Simulation summary

PBEsol ΔSCF on HSE06 geometries predicts that an O atom (bonded to 3 Al at 1.79 to 1.89 Å; 7.6 Å from the defect's centre; 2.8 Å into the amorphous Al2O3 from the interface) at interstitial H (charge -1; 2.3 Å into the amorphous HfO2 from the interface) in a stack of amorphous HfO2 on amorphous Al2O3 (remark: atoms' shifts narrowly missed their lab check; one small model of the interface) has a core-level O 1s binding-energy shift (relative to the mean line inside the amorphous Al2O3 without the defect) of -0.33 eV, an initial-state part of the O 1s shift (relative to the mean line inside the amorphous Al2O3 without the defect) of -0.37 eV and a final-state (screening) part of the O 1s shift (relative to the mean line inside the amorphous Al2O3 without the defect) of 0.04 eV.

harmonic transition-state theory on optB88-vdW//rev-vdW-DF2 predicts that the reaction Ru(cyclo[C(CHCH3)CHCHCHCH])(EtCp)* → Ru(EtCp)* + cyclo[C(CHCH3)CHCHCHCH]* on Ru(0001) (remark: the same calculation in rev-vdW-DF2 missed its lab check on barriers; an adsorbate's ring lies on the surface, and has nearly left its metal) has a log10 of the forward rate constant in s⁻¹ (200 °C) of 12.5, a log10 of the forward rate constant in s⁻¹ (300 °C) of 12.7 and a log10 of the forward rate constant in s⁻¹ (400 °C) of 12.8.

PBEsol on HSE06 geometries gives Sr on Hf's site next to Sr on Hf's site in HfO2 (space group Pca21) (charge -1, spin 1/2, about C1 symmetry, nucleus: Hf with 7 O at 2.01 to 2.29 Å, 2.09 Å from the atom with the most spin) (remark: the electron may be partly the host's own; the isotropic part lacks core polarization) an isotropic ¹⁷⁷Hf hyperfine coupling a of -17.5 MHz and an axial ¹⁷⁷Hf hyperfine coupling b (A∥ = a + 2b) of -0.70 MHz.

RPBE ΔSCF on r²SCAN+rVV10 geometries gives a C atom (in CO; bonded to O, and to Al of the surface) of the adsorbed product of the step Ni(CO)4 → Ni(CO)3* + CO* on uncovered (111) face of aluminum (surface coverage 0.91 nm⁻²) (remark: not checked against measurements; the product may have lower forms) a core-level C 1s binding-energy shift (relative to C bonded to O and Ni in gaseous Ni(CO)4, after adding the adsorbate-free surface's work function) of -4.16 eV.